Simulation summary

Within PBEsol ΔSCF on r2SCAN+rVV10 geometries, a surface N atom (bonded to H and Si, and to C of the adsorbate; 0.2 Å below the adsorbate-free surface's top heavy atom) beside reacted CO (inserted into a surface Si-N bond) on F- and NH-terminated amorphous Si3N4 (4.3 and 4.3 per nm², respectively) (coverage 0.86 per nm²) (remark: its lab check passed, but had no case like this; one small patch, and a learned potential made the glass; the surface is metastable, as it has a lower form; other products may be lower) is found to have a core-level N 1s binding energy (from the vacuum level of the adsorbate-free surface, calibrated to one measured line) of 403.99 eV and a core-level N 1s binding-energy shift (relative to the substrate's own line) of 1.05 eV.

Within PBEsol ΔSCF on r2SCAN+rVV10 geometries, an N atom (bonded to 2 H and N, and to Hf of the surface; donating an H bond to O) of intact adsorbed N2H4 on amino-functionalized (001) facet of monoclinic-phase HfO2, carrying 3.8 NH2 bridges and 3.8 OH bridges per nm² (coverage 0.95 per nm²) (remark: its lab check passed, but had no case like this; the surface is metastable, as it has a lower form) is found to have a core-level N 1s binding energy (from the vacuum level of the adsorbate-free surface, calibrated to one measured line) of 405.33 eV.